Relaxed structures from a DFT study of an N vacancy near the interface of Si3N4 on Si(111)

They can include metastable forms and reference structures, such as a clean host or a free molecule. Learned potentials proposed many of the starting structures, and made any amorphous part.

A periodic cell (H25N82Si172, charge +1), relaxed in r2SCAN:
279
Lattice="11.5491 0 0 0 13.3358 0 -0.9832 0.6514 26.3475" pbc="T T T"
Si 1.605 3.396 0.489
Si 7.425 6.508 0.45
Si 11.139 6.69 0.458
Si 3.611 6.926 0.569
Si 11.214 0.312 0.715
Si 5.273 3.605 0.7
Si 1.786 10.181 0.664
Si 5.684 10.207 0.716
Si 3.482 0.192 0.769
Si 9.318 10.238 0.928
Si 9.353 3.384 0.973
Si 7.489 0.185 1.139
Si 1.637 5.693 1.178
Si 11.315 9 1.268
Si 7.472 8.855 1.391
Si 5.44 5.764 1.527
Si 3.683 9.097 1.467
Si 1.565 12.398 1.486
Si 5.461 12.41 1.539
Si 3.481 2.389 1.565
Si 7.264 2.482 1.593
Si 9.322 5.663 1.579
Si 11.323 2.41 1.71
Si 9.429 12.423 1.8
Si 1.665 5.694 3.668
Si 11.32 9.014 3.725
Si 3.633 9.049 3.83
Si 7.446 8.982 3.797
Si 3.554 2.394 3.911
Si 7.388 2.425 3.935
Si 9.35 5.713 3.922
Si 5.511 5.75 3.891
Si 1.625 12.398 3.861
Si 5.482 12.412 3.882
Si 11.302 2.384 4.021
Si 9.423 12.397 4.082
Si 3.562 4.624 4.633
Si 1.683 7.902 4.551
Si 9.394 7.946 4.625
Si 3.567 11.273 4.609
Si 7.418 11.251 4.598
Si 1.667 1.259 4.741
Si 5.484 1.292 4.701
Si 7.416 4.629 4.713
Si 11.312 4.631 4.654
Si 5.526 7.952 4.69
Si 11.327 11.212 4.686
Si 9.327 1.312 4.752
Si 3.585 4.602 7.022
Si 11.286 4.61 7.026
Si 1.679 7.899 6.953
Si 5.521 7.948 7.048
Si 9.373 7.935 6.994
Si -0.238 11.268 7.025
Si 3.588 11.272 6.953
Si 7.41 11.278 6.973
Si 1.675 1.272 7.088
Si 5.511 1.29 7.053
Si 9.334 1.291 7.104
Si 7.44 4.618 7.059
Si 1.685 10.14 7.717
Si 9.347 10.172 7.712
Si 1.649 3.512 7.848
Si -0.257 6.817 7.796
Si 3.6 6.807 7.812
Si 7.442 6.832 7.825
Si 5.497 10.184 7.797
Si -0.267 13.513 7.837
Si 3.609 13.469 7.792
Si 5.527 3.512 7.862
Si 9.351 3.507 7.882
Si 7.402 13.491 7.864
Si 1.686 10.17 10.038
Si 9.346 10.173 10.035
Si 3.632 13.46 10.124
Si 1.645 3.521 10.225
Si -0.268 6.8 10.16
Si 3.626 6.781 10.182
Si 7.428 6.811 10.186
Si 5.498 10.185 10.159
Si -0.258 13.542 10.208
Si 5.565 3.509 10.251
Si 9.332 3.486 10.268
Si 7.397 13.483 10.259
Si -0.259 9.073 10.719
Si 3.607 2.354 10.826
Si 3.56 9.024 10.831
Si 7.442 9.059 10.845
Si 1.693 12.388 10.861
Si 9.367 12.362 10.878
Si 9.336 5.713 11.02
Si 1.675 5.757 11.014
Si -0.284 2.44 11.099
Si 5.544 5.716 11.13
Si 5.474 12.358 11.107
Si 7.436 2.343 11.175
Si -0.291 9.083 13.005
Si 3.599 2.353 13.12
Si 3.497 9.06 13.142
Si 7.394 9.081 13.162
Si 9.376 12.338 13.2
Si 1.678 12.438 13.193
Si 1.764 5.835 13.402
Si 9.245 5.752 13.401
Si -0.29 2.547 13.531
Si 5.411 12.327 13.542
Si 5.579 5.715 13.583
Si 7.446 2.311 13.655
Si 9.353 8.043 13.893
Si -0.2 11.266 13.892
Si 1.669 1.345 14.016
Si 5.436 8.082 14.011
Si 7.449 11.245 14.031
Si 3.613 4.483 14.08
Si 1.544 8.106 14.06
Si -0.252 5.037 14.211
Si 3.412 11.14 14.163
Si 9.517 1.065 14.274
Si 5.308 1.214 14.333
Si 7.486 4.565 14.586
H 7.639 11.046 15.501
N 9.699 8.26 15.599
N 5.395 8.716 15.626
N 0.174 11.293 15.631
N 1.938 1.441 15.731
N 3.5 3.875 15.684
H 7.146 2.022 15.811
N 1.077 8.536 15.783
N 3.037 10.513 15.822
N -0.287 5.985 15.939
N 9.854 13.642 15.867
H 9.293 9.088 16.024
N 4.768 1.237 16.069
H 6.159 8.394 16.217
Si 3.322 2.236 16.305
H -0.585 2.855 16.284
Si -0.372 7.778 16.316
Si 1.369 10.194 16.319
H 1.538 0.754 16.375
Si 4.312 9.589 16.629
Si -0.573 12.448 16.669
N 7.176 2.189 16.818
N 10.383 3.404 16.908
Si 7.048 3.899 17.143
Si 10.601 5.038 17.109
Si 8.746 13.371 17.182
Si 3.997 4.39 17.264
N 7.034 12.991 17.254
Si 5.921 1.12 17.379
N 5.613 4.593 17.511
H 3.239 7.642 17.502
H 2.014 5.554 17.629
H 8.362 7.39 17.555
H 3.534 12.427 17.582
N 5.229 10.566 17.693
N 9.675 11.935 17.656
N 3.663 8.519 17.791
N 0.654 13.093 17.761
N 3.243 2.873 17.884
N 2.943 5.544 18.031
N 10.866 8.227 18.029
N 1.018 10.445 18.023
Si 6.625 11.487 18.038
H 0.328 0.601 18.228
Si 9.627 2.721 18.319
N 9.344 1.063 18.423
N 8.199 3.751 18.533
N 10.157 5.748 18.543
Si 9.458 7.322 18.523
N 7.88 10.335 18.506
N 3.24 12.178 18.523
Si 1.572 11.969 18.727
N 5.116 1.419 19.006
Si 0.124 9.386 19.046
Si 9.259 11.217 19.122
H 0.213 3.339 19.232
Si 4.467 11.158 19.192
N 6.158 8.105 19.347
Si 4.456 8.381 19.294
Si 3.746 2.551 19.445
H 9.947 5.189 19.384
H 7.31 1.053 19.533
N -0.646 2.873 19.488
N 5.911 12.058 19.489
Si 3.071 5.584 19.743
Si 7.377 9.236 19.663
Si 8.671 0.658 19.941
H 1.764 1.429 19.963
N 8.526 7.736 20.008
N 10.367 10.177 20.002
Si 7.746 4.178 20.122
N 3.727 7.124 20.144
Si 5.575 13.575 20.166
N 4.038 4.155 20.263
N 6.573 5.415 20.263
N 4.147 9.809 20.269
N 8.593 12.32 20.296
N 1.207 9.016 20.354
N 2.445 1.97 20.489
N 1.531 6.124 20.529
Si 6.822 7.005 20.467
N 1.515 11.98 20.457
Si 2.221 7.695 20.83
N 9.243 4.51 20.906
H 9.077 7.873 20.868
Si 10.348 3.13 21.077
N 9.131 1.803 21.152
N 6.744 3.221 21.169
Si 5.481 4.408 21.208
N 7.226 9.915 21.201
N 4.369 12.933 21.258
Si 1.372 10.495 21.383
N 6.551 0.651 21.563
Si 2.775 12.503 21.637
Si 7.743 11.539 21.702
N 0.341 3.927 21.773
Si 10.223 10.119 21.783
Si 0.661 5.584 21.89
Si 7.576 1.96 21.958
Si 3.781 9.64 22.039
N 6.533 7.349 22.133
Si 2.074 1.96 22.204
N 2.753 10.927 22.348
N 2.741 8.252 22.378
Si 9.409 5.053 22.493
N 10.692 6.217 22.49
Si 6.617 8.969 22.543
N 0.156 10.449 22.522
N 9.125 11.181 22.594
Si 5.483 13.126 22.57
N 9.614 8.709 22.743
N 2.419 13.676 22.769
N 5.185 4.979 22.856
N 6.532 11.881 22.995
H 2.58 5.464 23.123
N 5.093 9.54 23.064
N 0.594 1.928 23.174
N 3.328 2.696 23.24
N 9.943 3.583 23.32
N 8.049 5.506 23.308
N 1.667 5.889 23.285
Si 6.449 6.108 23.385
Si 0.107 3.539 23.476
Si 10.483 7.483 23.637
N 7.788 1.919 23.65
Si 1.976 7.545 23.776
Si 8.915 9.933 23.788
Si 3.292 1.077 24.03
Si 4.384 3.855 23.998
N 4.955 13.904 24.005
N 0.426 8.212 24.119
N 7.301 9.531 24.075
Si 5.953 10.648 24.072
Si 0.204 9.952 24.181
Si 6.346 1.527 24.557
Si 9.118 2.667 24.554
Si 0.572 1.712 24.885
N 5.589 2.985 24.871
N 10.182 10.177 24.899
Si 8.355 5.709 24.993
H 3.907 7.979 24.968
H 2.059 11.165 24.987
N 6.726 6.449 25.143
N 9.682 6.881 25.112
N 0.61 3.497 25.151
H 6.269 3.66 25.219
N 2.963 7.66 25.172
H 4.946 12.248 25.216
N 10.338 1.467 25.326
H 3.356 5.572 25.315
N 1.149 10.827 25.274
H 10.142 11.102 25.312
N 2.151 1.004 25.377
N 3.865 4.698 25.383
N 5.058 11.245 25.373
N 8.565 4.04 25.565
H 7.667 13.323 25.59
H 8.141 11.277 25.836
N 7.07 0.763 25.85

A periodic cell (H25N82Si172, charge +1), relaxed in r2SCAN:
279
Lattice="11.5491 0 0 0 13.3358 0 -0.9832 0.6514 26.3475" pbc="T T T"
Si 1.609 3.394 0.493
Si 7.419 6.515 0.465
Si 11.135 6.688 0.47
Si 3.61 6.924 0.569
Si 11.223 0.312 0.734
Si 5.269 3.601 0.719
Si 1.788 10.185 0.656
Si 5.683 10.211 0.716
Si 3.489 0.191 0.777
Si 9.319 10.242 0.921
Si 9.341 3.386 1.006
Si 7.49 0.185 1.154
Si 1.637 5.692 1.18
Si 11.315 9.005 1.257
Si 7.473 8.861 1.387
Si 5.437 5.765 1.534
Si 3.684 9.1 1.455
Si 1.572 12.396 1.493
Si 5.463 12.409 1.548
Si 3.478 2.385 1.578
Si 7.256 2.478 1.61
Si 9.317 5.669 1.595
Si 11.324 2.414 1.719
Si 9.433 12.422 1.805
Si 1.671 5.694 3.664
Si 11.326 9.02 3.711
Si 7.454 8.988 3.788
Si 3.641 9.055 3.815
Si 3.557 2.392 3.919
Si 7.388 2.423 3.946
Si 9.354 5.717 3.931
Si 5.514 5.752 3.892
Si 1.634 12.398 3.864
Si 5.488 12.413 3.887
Si 11.308 2.385 4.027
Si 9.43 12.395 4.084
Si 1.691 7.91 4.524
Si 3.567 4.623 4.63
Si 9.402 7.955 4.615
Si 3.575 11.273 4.608
Si 7.425 11.253 4.598
Si 1.672 1.258 4.745
Si 5.486 1.29 4.707
Si 9.332 1.31 4.748
Si 7.419 4.63 4.712
Si 11.318 4.633 4.652
Si 5.532 7.96 4.674
Si 11.335 11.212 4.682
Si 1.693 7.914 6.915
Si -0.253 4.611 7.018
Si 3.595 4.603 7.014
Si 9.386 7.945 6.978
Si 5.532 7.959 7.025
Si -0.227 11.272 7.02
Si 3.6 11.276 6.951
Si 7.421 11.283 6.971
Si 1.685 1.272 7.087
Si 5.519 1.289 7.053
Si 9.342 1.288 7.096
Si 7.447 4.619 7.053
Si 1.696 10.145 7.707
Si 9.358 10.177 7.708
Si 1.66 3.513 7.837
Si -0.232 6.83 7.753
Si 3.607 6.819 7.769
Si 7.452 6.841 7.795
Si 5.509 10.188 7.793
Si -0.258 13.514 7.833
Si 3.618 13.47 7.793
Si 5.537 3.51 7.856
Si 9.359 3.503 7.867
Si 7.412 13.493 7.864
Si 1.701 10.181 10.028
Si 9.36 10.179 10.03
Si -0.222 6.821 10.103
Si 3.631 6.803 10.125
Si 7.441 6.826 10.147
Si 3.646 13.46 10.124
Si 1.661 3.519 10.21
Si 5.585 3.496 10.241
Si 9.333 3.474 10.246
Si 5.515 10.191 10.155
Si -0.246 13.543 10.202
Si 7.409 13.494 10.258
Si -0.241 9.082 10.707
Si 3.621 2.356 10.82
Si 3.574 9.033 10.816
Si 7.459 9.062 10.839
Si 9.382 5.73 10.896
Si 1.706 12.393 10.861
Si 9.377 12.368 10.874
Si 5.536 5.728 11.044
Si 1.705 5.761 10.973
Si -0.275 2.445 11.075
Si 5.49 12.361 11.107
Si 7.449 2.338 11.211
Si -0.256 9.094 12.995
Si 3.618 2.332 13.114
Si 3.512 9.073 13.128
Si 9.366 5.785 13.236
Si 7.426 9.076 13.16
Si 9.39 12.338 13.194
Si 1.693 12.44 13.194
Si 1.822 5.835 13.356
Si -0.281 2.529 13.501
Si 5.538 5.756 13.46
Si 5.429 12.326 13.544
Si 7.441 2.259 13.738
Si 9.397 8.036 13.866
Si -0.185 11.271 13.89
Si 1.676 1.346 14.006
Si 1.571 8.099 14.048
Si 5.451 8.102 13.991
Si 7.469 11.24 14.028
Si 3.64 4.458 14.069
Si -0.177 5.004 14.131
Si 7.515 4.615 14.157
Si 3.424 11.144 14.168
Si 9.518 1.059 14.283
Si 5.321 1.21 14.353
H 7.666 11.03 15.494
N 9.736 8.183 15.591
N 5.389 8.691 15.621
N 0.169 11.272 15.631
N 1.909 1.464 15.722
N 3.534 3.866 15.682
H 7.667 4.841 15.654
N 1.103 8.511 15.777
N 3.038 10.501 15.818
N -0.218 5.934 15.861
N 9.861 13.636 15.867
H 9.371 9.049 15.979
N 4.72 1.178 16.056
H 10.678 2.839 16.169
H 6.152 8.366 16.212
Si 3.315 2.216 16.303
Si -0.322 7.713 16.303
Si 1.37 10.176 16.319
H 1.509 0.772 16.36
Si 4.311 9.574 16.629
Si -0.58 12.433 16.671
N 7.15 2.159 16.789
N 10.149 3.416 16.814
Si 10.343 5.063 16.84
N 7.034 12.954 17.232
Si 8.732 13.377 17.17
Si 5.952 1.092 17.292
Si 3.952 4.369 17.282
Si 6.831 3.578 17.544
H 3.219 7.633 17.502
H 8.221 8.005 17.539
N 5.575 4.587 17.596
H 3.527 12.43 17.586
H 1.968 5.5 17.654
N 5.227 10.547 17.694
N 9.667 11.933 17.656
N 3.657 8.504 17.788
N 0.654 13.075 17.753
N 3.221 2.856 17.885
N 2.906 5.529 18.035
N 9.513 5.83 18.036
N -0.655 8.127 18.037
N 1.001 10.418 18.022
Si 6.617 11.48 18.043
H 0.334 0.588 18.215
Si 9.576 2.718 18.302
N 9.347 1.058 18.42
H 8.827 5.163 18.433
Si 9.298 7.482 18.368
N 7.865 10.351 18.533
N 3.229 12.156 18.517
N 8.129 3.683 18.694
Si 1.563 11.949 18.726
N 5.099 1.414 19.007
Si 0.114 9.347 19.045
H 0.148 3.49 19.12
Si 9.254 11.22 19.128
Si 4.46 11.147 19.188
Si 4.437 8.371 19.299
Si 3.732 2.522 19.45
N -0.663 2.958 19.4
N 6.135 8.102 19.364
H 7.311 1.059 19.525
N 5.895 12.058 19.485
Si 7.354 9.243 19.679
Si 3.05 5.57 19.751
Si 8.669 0.665 19.942
H 1.699 1.487 19.962
N 8.49 7.734 19.972
N 10.352 10.149 19.992
N 3.708 7.11 20.144
Si 5.573 13.579 20.163
N 4.019 4.142 20.276
Si 7.741 4.182 20.286
N 6.558 5.407 20.317
N 4.133 9.802 20.271
N 8.603 12.328 20.306
N 1.199 9.003 20.354
N 2.422 1.959 20.499
N 1.508 6.114 20.53
Si 6.812 7.006 20.483
N 1.511 11.971 20.456
Si 2.207 7.683 20.836
H 9.104 7.815 20.791
Si 10.357 3.19 20.999
N 9.245 4.54 20.963
N 9.142 1.842 21.132
Si 5.443 4.408 21.249
N 7.214 9.923 21.214
N 6.714 3.223 21.272
N 4.373 12.944 21.27
Si 1.367 10.488 21.381
N 6.578 0.636 21.56
Si 2.777 12.499 21.638
Si 7.743 11.547 21.71
N 0.307 3.92 21.771
Si 10.214 10.097 21.783
Si 0.643 5.578 21.898
Si 7.594 1.949 21.987
Si 3.775 9.634 22.045
N 6.533 7.353 22.149
Si 2.071 1.944 22.216
N 2.747 10.922 22.346
N 2.734 8.244 22.381
N 10.695 6.215 22.528
N 0.15 10.432 22.516
Si 9.416 5.047 22.554
Si 6.614 8.974 22.556
N 9.126 11.173 22.593
Si 5.494 13.13 22.573
N 9.607 8.701 22.759
N 2.421 13.664 22.781
N 5.15 5.003 22.883
N 6.535 11.884 23.006
H 2.59 5.473 23.098
N 5.087 9.543 23.072
N 0.596 1.924 23.186
N 3.33 2.689 23.243
N 8.033 5.5 23.337
N 1.671 5.877 23.279
N 9.946 3.617 23.412
Si 6.439 6.115 23.405
Si 0.097 3.529 23.487
N 7.815 1.897 23.674
Si 10.477 7.483 23.66
Si 1.97 7.536 23.781
Si 8.912 9.934 23.795
Si 3.3 1.071 24.036
Si 4.374 3.852 24.015
N 4.967 13.909 24.009
N 0.425 8.21 24.136
N 7.297 9.536 24.087
Si 5.948 10.653 24.078
Si 0.202 9.95 24.18
Si 6.355 1.53 24.567
Si 9.123 2.67 24.597
Si 0.586 1.712 24.899
N 5.602 2.993 24.865
N 10.182 10.182 24.903
Si 8.338 5.705 25.02
H 3.911 7.947 24.966
H 2.055 11.177 24.976
N 9.67 6.879 25.132
N 0.633 3.491 25.16
H 6.28 3.668 25.217
N 6.713 6.456 25.162
N 2.962 7.648 25.173
H 4.953 12.26 25.223
H 3.321 5.541 25.335
N 1.147 10.835 25.266
H 10.146 11.111 25.306
N 2.163 0.998 25.385
N 10.35 1.47 25.352
N 3.849 4.679 25.405
N 5.054 11.255 25.376
N 8.532 4.035 25.603
H 7.67 13.331 25.605
H 8.143 11.29 25.833
N 7.069 0.766 25.867

A periodic cell (H25N82Si172, charge +1), relaxed in r2SCAN:
279
Lattice="11.5491 0 0 0 13.3358 0 -0.9832 0.6514 26.3475" pbc="T T T"
Si 1.602 3.403 0.483
Si 7.419 6.518 0.456
Si 11.132 6.69 0.464
Si 3.605 6.925 0.57
Si 11.221 0.32 0.72
Si 5.268 3.606 0.698
Si 1.79 10.183 0.664
Si 5.685 10.215 0.715
Si 3.485 0.198 0.769
Si 9.32 10.243 0.928
Si 9.337 3.394 0.998
Si 7.494 0.194 1.137
Si 1.632 5.695 1.182
Si 11.316 9.002 1.265
Si 7.473 8.862 1.39
Si 5.436 5.765 1.527
Si 3.686 9.098 1.464
Si 1.57 12.4 1.486
Si 5.466 12.417 1.539
Si 3.475 2.394 1.567
Si 7.254 2.483 1.604
Si 9.315 5.672 1.592
Si 11.319 2.418 1.712
Si 9.433 12.427 1.799
Si 1.667 5.689 3.671
Si 11.325 9.009 3.724
Si 3.639 9.043 3.829
Si 7.452 8.98 3.796
Si 3.556 2.389 3.912
Si 7.386 2.419 3.943
Si 5.513 5.744 3.89
Si 9.352 5.712 3.931
Si 1.633 12.392 3.86
Si 5.488 12.408 3.883
Si 11.306 2.381 4.024
Si 9.428 12.392 4.081
Si 3.566 4.618 4.633
Si 1.687 7.897 4.551
Si 9.4 7.944 4.629
Si 7.425 11.247 4.6
Si 3.575 11.266 4.608
Si 1.67 1.253 4.741
Si 5.484 1.285 4.707
Si 7.418 4.623 4.716
Si 11.315 4.626 4.658
Si 5.533 7.947 4.687
Si 11.333 11.206 4.684
Si 9.331 1.306 4.752
Si -0.256 4.598 7.028
Si 3.593 4.591 7.021
Si 1.687 7.889 6.953
Si 5.533 7.937 7.043
Si 9.384 7.925 6.996
Si -0.228 11.256 7.024
Si 3.6 11.258 6.954
Si 7.421 11.266 6.976
Si 1.683 1.259 7.086
Si 5.516 1.277 7.057
Si 9.342 1.278 7.104
Si 7.447 4.606 7.061
Si 1.695 10.128 7.719
Si 9.358 10.159 7.717
Si 1.659 3.498 7.845
Si -0.247 6.803 7.8
Si 3.612 6.797 7.803
Si 7.454 6.82 7.824
Si 5.509 10.169 7.8
Si -0.259 13.499 7.836
Si 3.615 13.453 7.793
Si 5.534 3.499 7.862
Si 9.358 3.493 7.881
Si 7.411 13.478 7.865
Si 1.7 10.152 10.041
Si 9.363 10.151 10.041
Si 3.641 13.435 10.124
Si 1.657 3.5 10.221
Si -0.252 6.779 10.166
Si 3.642 6.768 10.17
Si 7.446 6.796 10.184
Si 5.515 10.159 10.163
Si -0.246 13.524 10.206
Si 5.575 3.49 10.251
Si 9.343 3.464 10.266
Si 7.409 13.461 10.26
Si -0.24 9.051 10.728
Si 3.618 2.33 10.821
Si 3.574 9.005 10.836
Si 7.462 9.038 10.859
Si 9.381 12.341 10.877
Si 1.702 12.369 10.867
Si 1.701 5.736 11.002
Si 9.346 5.688 11.02
Si -0.272 2.42 11.095
Si 5.56 5.702 11.115
Si 5.486 12.332 11.101
Si 7.445 2.322 11.174
Si -0.259 9.048 13.014
Si 3.609 2.312 13.115
Si 3.511 9.031 13.148
Si 7.436 9.046 13.181
Si 9.394 12.311 13.196
Si 1.688 12.416 13.2
Si 9.298 5.713 13.404
Si 1.811 5.807 13.383
Si -0.279 2.531 13.52
Si 5.422 12.269 13.532
Si 5.601 5.712 13.565
Si 7.454 2.261 13.656
Si 9.397 7.997 13.913
Si -0.187 11.232 13.895
Si 1.667 1.328 14.011
Si 5.461 8.079 14.022
Si 7.473 11.216 14.035
Si 3.661 4.451 14.055
Si 1.571 8.069 14.084
Si -0.182 5.005 14.211
Si 3.413 11.111 14.165
Si 9.533 1.038 14.27
Si 5.295 1.14 14.328
Si 7.491 4.534 14.557
H 7.656 11.038 15.509
N 9.766 8.2 15.613
N 5.422 8.736 15.63
N 0.172 11.247 15.635
N 1.917 1.468 15.729
N 3.609 3.834 15.672
H 6.941 2.1 15.756
N 1.113 8.48 15.811
N 3.036 10.496 15.823
N -0.217 5.899 15.896
N 9.861 13.603 15.855
H 9.414 9.067 16.007
N 4.726 1.127 16.066
H 10.844 2.918 16.235
H 6.232 8.496 16.198
Si 3.34 2.191 16.291
Si 1.371 10.152 16.334
H 1.509 0.787 16.377
Si -0.321 7.673 16.354
Si 4.325 9.598 16.632
Si -0.562 12.418 16.665
N 6.99 2.262 16.761
N 10.145 3.428 16.764
Si 10.229 5.108 16.871
Si 7.078 3.926 17.109
Si 8.769 13.346 17.181
Si 3.909 4.379 17.259
N 7.043 13.014 17.257
Si 5.886 1.095 17.384
N 5.584 4.72 17.529
H 3.203 7.681 17.501
H 1.982 5.628 17.619
H 8.243 8.113 17.57
H 3.518 12.417 17.572
N 5.234 10.582 17.693
N 9.69 11.93 17.672
N 0.661 13.082 17.744
N 3.671 8.532 17.792
N 3.268 2.86 17.87
N 2.903 5.536 18.032
N 9.389 5.849 18.001
N 1.007 10.425 18.033
N -0.647 8.133 18.071
Si 6.622 11.514 18.05
H 0.327 0.59 18.204
Si 9.561 2.764 18.249
H 5.747 5.37 18.297
Si 9.284 7.442 18.35
N 9.325 1.092 18.387
N 7.865 10.393 18.54
N 3.23 12.174 18.516
N 8.072 3.655 18.552
Si 1.565 11.958 18.728
N 5.1 1.427 19.016
H 0.056 3.631 19.081
Si 0.108 9.352 19.053
Si 9.26 11.235 19.148
Si 4.462 11.17 19.191
Si 4.444 8.399 19.306
N -0.659 2.965 19.35
N 6.139 8.131 19.36
H 7.302 1.071 19.53
Si 3.735 2.545 19.455
N 5.894 12.088 19.488
Si 7.373 9.261 19.671
Si 3.037 5.594 19.752
Si 8.671 0.693 19.921
H 1.625 1.69 19.923
N 8.487 7.772 19.98
N 10.357 10.171 20.008
Si 7.757 4.225 20.12
N 3.704 7.13 20.133
N 4.046 4.174 20.228
N 6.544 5.45 20.212
Si 5.577 13.596 20.183
N 4.136 9.825 20.274
N 8.607 12.359 20.31
N 1.2 9.021 20.366
N 2.417 1.99 20.487
N 1.509 6.132 20.524
Si 6.844 7.037 20.469
N 1.513 11.984 20.458
Si 2.207 7.703 20.839
H 9.107 7.852 20.792
Si 10.345 3.214 20.942
N 9.23 4.555 20.906
N 9.151 1.862 21.107
N 6.754 3.276 21.189
Si 5.479 4.436 21.208
N 7.217 9.946 21.209
N 4.372 12.963 21.275
Si 1.367 10.503 21.386
N 6.554 0.696 21.569
Si 2.775 12.514 21.638
N 0.287 3.936 21.74
Si 7.752 11.561 21.714
Si 10.218 10.113 21.791
Si 0.623 5.593 21.879
Si 7.598 2.004 21.952
Si 3.776 9.65 22.048
N 6.536 7.365 22.136
Si 2.069 1.959 22.208
N 2.743 8.252 22.385
N 2.749 10.938 22.351
Si 9.397 5.054 22.503
N 10.675 6.231 22.498
Si 6.621 8.989 22.547
N 0.153 10.448 22.526
N 9.132 11.191 22.601
Si 5.494 13.158 22.58
N 5.165 5.012 22.847
N 9.605 8.719 22.762
N 2.421 13.684 22.776
N 6.54 11.911 23.002
H 2.563 5.463 23.091
N 5.094 9.56 23.066
N 0.597 1.949 23.172
N 3.335 2.704 23.226
N 8.029 5.511 23.316
N 1.65 5.883 23.265
N 9.936 3.646 23.396
Si 6.44 6.13 23.391
Si 0.083 3.551 23.464
N 7.809 1.937 23.645
Si 10.471 7.488 23.647
Si 1.964 7.539 23.776
Si 8.915 9.949 23.8
Si 3.299 1.091 24.032
Si 4.381 3.87 23.991
N 4.964 13.927 24.017
N 0.42 8.212 24.128
N 7.298 9.553 24.082
Si 5.953 10.671 24.072
Si 0.203 9.953 24.185
Si 6.361 1.556 24.552
Si 9.119 2.694 24.579
Si 0.581 1.736 24.886
N 5.605 3.016 24.852
N 10.185 10.191 24.91
Si 8.341 5.712 24.998
H 3.904 7.937 24.965
H 2.066 11.16 24.987
N 0.622 3.512 25.144
N 6.715 6.465 25.149
N 9.67 6.883 25.122
H 6.285 3.693 25.198
N 2.953 7.646 25.171
H 4.95 12.269 25.225
N 10.347 1.486 25.337
H 3.314 5.551 25.32
N 1.155 10.825 25.276
H 10.153 11.119 25.317
N 2.158 1.02 25.377
N 3.853 4.696 25.382
N 5.058 11.264 25.375
N 8.528 4.05 25.594
H 7.682 13.357 25.585
H 8.143 11.286 25.838
N 7.086 0.796 25.851
